Computed values

| formula | symmetry | case | theory | remark | result |
|---|---|---|---|---|---|
| amorphous In-Ga-Zn oxide (In:Ga:Zn = 1:1:4) | - | Zn atom (bonded to 6 O; to 4 O without the defect; 2.66 Å from the defect) at interstitial H (charge -1; as a hydroxyl; nearest metals Zn at 2.2 Å, Zn at 2.7 Å, In at 2.7 Å, Zn at 2.7 Å and Zn at 2.8 Å) | LAK on r²SCAN geometries | such values missed their lab check; a learned potential made the glass; it may ionize in a larger cell; metals trap two of the electrons, and in HSE06 such forms are almost never as stable as charge +1; the sign means little, as η is near 1 | C_Q(⁶⁷Zn) 24.0 MHz |
| HCl + Te(GeH3)(GeH2OH) → TeH(GeH3) + GeH2Cl(OH) (in water) | - | 1 M undissociated species in pure water, implicit solvent only | ωB97M-V/C-PCM//B3LYP-D4 | checked against only a few measurements | Δ_rG(25 °C) -18.3 kJ mol⁻¹ |
| single N2 molecule in an interstitial position in amorphous InGaZnO4 cooled from the melt at 3 K/ps | - | ε_F at the CBM, chemical potential taken from N2 gas | DFT-r2SCAN | a learned potential made the glass; not checked against measurements; without dispersion | standard deviation of the defect formation energy over void-adjacent sites (q = 0) 0.21 eV |
| (101) surface of α-cristobalite SiO2 with 4.9 Q³ silanols/nm² | - | band of the C-H stretch of CH2 bonded to C and N (the lower in wavenumber of 2 such; one mode per cell) at the reacting site after the step O-H* + Hf(NEtMe)4 → O-Hf(NEtMe)3* + HNEtMe, in-plane cell area of 1.6 nm² | rev-vdW-DF2 | not checked against measurements; the product may have lower forms | I_IR per cell (E ⊥ surface) 16 km/mol |
| reaction TiCpCl3* + H* → TiCpCl2* + HCl* on Si-terminated C49-TiSi2(021) (axes a < c < b) | - | - | optB88-vdW//rev-vdW-DF2 | this method puts whole depositions too far uphill; the surface itself rearranges | reaction energy with each species adsorbed separately -0.26 eV |
| Ca-doped polar orthorhombic Hf0.5Zr0.5O2 (Pca2₁) with Ca on 3.12% of cation sites and charge-compensating vacancies on 1.56% of O sites | - | (111) film, in-plane biaxial strain +2%, a single quasi-random Zr16Hf15CaO63 configuration | HSE06 on r²SCAN+rVV10 geometries | not checked against measurements | calculated E_gap (counting any defect levels) 5.1 eV |
| reaction Al(Me-amd)(CH3)2* → Al(Me-amd)(CH3)* + CH3* on Rh(111) | - | Me-amd: N,N'-dimethylacetamidinate | optB88-vdW//rev-vdW-DF2 | this method puts whole depositions too far uphill | reaction energy with each species adsorbed separately -0.33 eV |
| cubic TiN | Fm-3m, No. 225 | bound B–vacancy pair, with the vacancy on the Ti site,, B at a site neighboring 3 N | r²SCAN+rVV10 on rescaled r²SCAN geometries | not checked against measurements | binding energy of interstitial boron to the vacancy excluding ZPE (positive for attraction) 4.05 eV; vacancy trap binding energy for the boron interstitial (attraction positive, r2SCAN ZPVE included) 4.06 eV |